DFT results

Ca2V3O8 in P6_3
functional: r2SCAN+U
Ca RMS displacement per axis at 0 K: 0.048 Å
V RMS displacement per axis at 0 K: 0.042 Å
O RMS displacement per axis at 0 K: 0.056 Å

Na5PaS5 in C2/m
functional: r²SCAN
Na RMS displacement per axis at 0 K: 0.072 Å
Pa RMS displacement per axis at 0 K: 0.031 Å
S RMS displacement per axis at 0 K: 0.056 Å

double perovskite Sr2TbRuO6
functional: r²SCAN
Sr RMS displacement per axis at 0 K: 0.042 Å
Tb RMS displacement per axis at 0 K: 0.030 Å
Ru RMS displacement per axis at 0 K: 0.029 Å
O RMS displacement per axis at 0 K: 0.059 Å

Zn3InAlO6 in R3m
functional: r²SCAN
Zn RMS displacement per axis at 0 K: 0.041 Å
In RMS displacement per axis at 0 K: 0.033 Å
Al RMS displacement per axis at 0 K: 0.043 Å
O RMS displacement per axis at 0 K: 0.052 Å

LaAgOS in P4/nmm
functional: r²SCAN
Ag RMS displacement per axis at 0 K: 0.052 Å
La RMS displacement per axis at 0 K: 0.034 Å
O RMS displacement per axis at 0 K: 0.057 Å
S RMS displacement per axis at 0 K: 0.055 Å

Ba4Ga2Te2S5 in P4/mbm
functional: r2SCAN+rVV10
Ba RMS displacement per axis at 0 K: 0.040 Å
Ga RMS displacement per axis at 0 K: 0.044 Å
Te RMS displacement per axis at 0 K: 0.040 Å
S RMS displacement per axis at 0 K: 0.056 Å

CaZn11 in I4_1/amd
functional: r²SCAN
Ca RMS displacement per axis at 0 K: 0.053 Å
Zn RMS displacement per axis at 0 K: 0.047 Å

BaLaCrO4 in I4mm
functional: r2SCAN+U
Ba RMS displacement per axis at 0 K: 0.033 Å
La RMS displacement per axis at 0 K: 0.034 Å
Cr RMS displacement per axis at 0 K: 0.036 Å
O RMS displacement per axis at 0 K: 0.060 Å

LiCaAlN2 in P2_1/c
functional: r²SCAN
Li RMS displacement per axis at 0 K: 0.078 Å
Ca RMS displacement per axis at 0 K: 0.046 Å
Al RMS displacement per axis at 0 K: 0.043 Å
N RMS displacement per axis at 0 K: 0.053 Å

BaCa2Bi2 in P-3m1
functional: r2SCAN+rVV10
Ba RMS displacement per axis at 0 K: 0.043 Å
Ca RMS displacement per axis at 0 K: 0.056 Å
Bi RMS displacement per axis at 0 K: 0.038 Å

La2B4O9 in P-1
functional: r²SCAN
La RMS displacement per axis at 0 K: 0.032 Å
B RMS displacement per axis at 0 K: 0.050 Å
O RMS displacement per axis at 0 K: 0.052 Å

β-Li2TiO3 in C2/c
functional: r²SCAN
Li RMS displacement per axis at 0 K: 0.089 Å
Ti RMS displacement per axis at 0 K: 0.043 Å
O RMS displacement per axis at 0 K: 0.053 Å

Mg6Sn2Si in Immm
functional: r²SCAN
Mg RMS displacement per axis at 0 K: 0.062 Å
Sn RMS displacement per axis at 0 K: 0.039 Å
Si RMS displacement per axis at 0 K: 0.054 Å

Cs4K2CuSi2O8 in P4_2/mnm
functional: r²SCAN
Cs RMS displacement per axis at 0 K: 0.047 Å
K RMS displacement per axis at 0 K: 0.059 Å
Cu RMS displacement per axis at 0 K: 0.045 Å
Si RMS displacement per axis at 0 K: 0.046 Å
O RMS displacement per axis at 0 K: 0.067 Å

La2ZnFeO6 in R-3
functional: r2SCAN+U
La RMS displacement per axis at 0 K: 0.035 Å
Zn RMS displacement per axis at 0 K: 0.038 Å
Fe RMS displacement per axis at 0 K: 0.036 Å
O RMS displacement per axis at 0 K: 0.064 Å

SnSb4Te7 in P-3m1
functional: r2SCAN+rVV10
Sn RMS displacement per axis at 0 K: 0.045 Å
Sb RMS displacement per axis at 0 K: 0.045 Å
Te RMS displacement per axis at 0 K: 0.041 Å